[HSE06] LuO(OH) [P21/m]: ΔHf = -2.71 eV atom⁻¹
[r2SCAN] NaSrIrH6 [F-43m, No. 216]: ΔHf = -0.65 eV atom⁻¹
[r2SCAN] CaCuAsF [P4/nmm, No. 129]: ΔHf = -1.92 eV atom⁻¹
[HSEsol] Cs3P7 [R3, No. 146]: ΔHf = -0.43 eV atom⁻¹